Q: What does DFT-r2SCAN give for Pt5B2 in C2/c, no. 15?
A: The smallest unscreened plasma frequency for any polarisation direction is 4.64 eV, the maximum plasma frequency over all directions is 5.39 eV, the Drude plasma frequency for E ∥ a is 5.38 eV, the ωp (E ∥ b) is 5.03 eV, the ωp (E ∥ c) is 4.65 eV and the RMS Fermi velocity vF,rms is 5.92 10⁵ m/s.

Q: What does DFT-r2SCAN give for awaruite (FeNi3)?
A: The smallest unscreened plasma frequency for any polarisation direction is 6.86 eV, the maximum plasma frequency over all directions is 6.86 eV, the Drude plasma frequency for E ∥ a is 6.86 eV, the ωp (E ∥ b) is 6.86 eV, the ωp (E ∥ c) is 6.86 eV and the RMS Fermi velocity vF,rms is 5.68 10⁵ m/s.

Task: estimate the DFT-r2SCAN result for TaNb4C4 in I4/m, no. 87.
Answer: smallest unscreened plasma frequency for any polarisation direction 3.82 eV, maximum plasma frequency over all directions 4.34 eV, Drude plasma frequency for E ∥ a 3.82 eV, ωp (E ∥ b) 3.82 eV, ωp (E ∥ c) 4.34 eV and RMS Fermi velocity vF,rms 4.70 10⁵ m/s

Q: What does DFT-r2SCAN give for Hf3SiC in Cmcm, no. 63?
A: The smallest unscreened plasma frequency for any polarisation direction is 3.21 eV, the maximum plasma frequency over all directions is 5.28 eV, the Drude plasma frequency for E ∥ a is 5.28 eV, the ωp (E ∥ b) is 3.21 eV, the ωp (E ∥ c) is 3.29 eV and the RMS Fermi velocity vF,rms is 4.66 10⁵ m/s.

Q: What does DFT-r2SCAN give for tetragonal WSi2?
A: The smallest unscreened plasma frequency for any polarisation direction is 2.62 eV, the maximum plasma frequency over all directions is 2.95 eV, the Drude plasma frequency for E ∥ a is 2.62 eV, the ωp (E ∥ b) is 2.62 eV, the ωp (E ∥ c) is 2.95 eV and the RMS Fermi velocity vF,rms is 7.77 10⁵ m/s.

Q: What does DFT-r2SCAN give for NiGe2 in Cmce?
A: The smallest unscreened plasma frequency for any polarisation direction is 3.56 eV, the maximum plasma frequency over all directions is 5.91 eV, the Drude plasma frequency for E ∥ a is 3.56 eV, the ωp (E ∥ b) is 5.75 eV, the ωp (E ∥ c) is 5.91 eV and the RMS Fermi velocity vF,rms is 6.47 10⁵ m/s.

Task: estimate the DFT-r2SCAN result for ordered TiGe1.5Si0.5 in C2221, no. 20.
Answer: smallest unscreened plasma frequency for any polarisation direction 4.70 eV, maximum plasma frequency over all directions 5.15 eV, Drude plasma frequency for E ∥ a 5.15 eV, ωp (E ∥ b) 4.70 eV, ωp (E ∥ c) 4.70 eV and RMS Fermi velocity vF,rms 6.36 10⁵ m/s

Q: What does DFT-r2SCAN give for Hf2Nb2Rh in I4/mmm, no. 139?
A: The smallest unscreened plasma frequency for any polarisation direction is 3.06 eV, the maximum plasma frequency over all directions is 5.57 eV, the Drude plasma frequency for E ∥ a is 5.57 eV, the ωp (E ∥ b) is 5.57 eV, the ωp (E ∥ c) is 3.06 eV and the RMS Fermi velocity vF,rms is 4.26 10⁵ m/s.

Q: What does DFT-r2SCAN give for cubic SrVO3 in Pm-3m, no. 221?
A: The smallest unscreened plasma frequency for any polarisation direction is 3.27 eV, the maximum plasma frequency over all directions is 3.27 eV, the Drude plasma frequency for E ∥ a is 3.27 eV, the ωp (E ∥ b) is 3.27 eV, the ωp (E ∥ c) is 3.27 eV and the RMS Fermi velocity vF,rms is 4.14 10⁵ m/s.

Q: What does DFT-r2SCAN give for Y2AsS in R-3m, no. 166?
A: The smallest unscreened plasma frequency for any polarisation direction is 4.82 eV, the maximum plasma frequency over all directions is 5.30 eV, the Drude plasma frequency for E ∥ a is 4.82 eV, the ωp (E ∥ b) is 4.82 eV, the ωp (E ∥ c) is 5.30 eV and the RMS Fermi velocity vF,rms is 8.54 10⁵ m/s.